Simulation summary

At the r²SCAN ΔSCF on r²SCAN+rVV10 geometries level, a C atom (bonded to H and 2 C; one of 2 alike) of intact adsorbed Pt(MeCp)Me3 on clean Si(100)-p(2×2) surface with asymmetric dimers (adsorbed at an areal density of 0.85/nm²) (remark: not checked against measurements; partly dissociated, with a bond stretched by over 18%; at best metastable, as a reacted form is lower; less sure, as electrons probably drifted into a level that the hole pulls down) shows a core-level C 1s binding-energy shift (relative to C bonded to H, 2 C and Pt in gaseous Pt(MeCp)Me3, 1.42, 1.43 and 2.33 Å from its heavy neighbours) of -1.05 eV and a final-state (screening) part of the C 1s shift (relative to C bonded to H, 2 C and Pt in gaseous Pt(MeCp)Me3, 1.42, 1.43 and 2.33 Å from its heavy neighbours) of -1.65 eV.
At the r²SCAN level, Ga on In's site next to N on O's site in bixbyite In2O3 (Ia-3) (charge -1, C1 symmetry, local vibrational mode: the only one) shows a fraction of the mode's kinetic energy localized on the defect's N atom of 0.82 and an angle of the mode eigenvector to a ⟨110⟩ axis at the defect's nitrogen atom of 19 deg.